| Crystal | Space group | System | Method | Result |
|---|---|---|---|---|
| MgO | Fm-3m | decohesion between adjacent (210) planes, cleavage across an interplanar gap of 0.94 Å, exposing Mg and O atoms on each side | r2SCAN | unrelaxed E_sep (opening δ = 1.05 Å) 2.508 J m-2; unrelaxed E_sep (opening δ = 1.4 Å) 3.145 J m-2; unrelaxed E_sep (opening δ = 1.9 Å) 3.708 J m-2; unrelaxed E_sep (opening δ = 2.6 Å) 4.080 J m-2; unrelaxed E_sep (opening δ = 3.6 Å) 4.250 J m-2; unrelaxed cleavage energy at full separation 4.298 J m-2 |
| MoSi2 | I4/mmm | cleavage on the (001) plane, C11b structure, cut between atomic planes 1.33 Å apart, with Si outermost on both sides | r2SCAN | unrelaxed E_sep (opening δ = 0.15 Å) 0.161 J m-2; unrelaxed E_sep (opening δ = 0.3 Å) 0.542 J m-2; unrelaxed E_sep (opening δ = 0.45 Å) 1.031 J m-2; unrelaxed E_sep (opening δ = 0.6 Å) 1.560 J m-2; unrelaxed E_sep (opening δ = 0.8 Å) 2.255 J m-2; unrelaxed E_sep (opening δ = 1.05 Å) 3.039 J m-2 |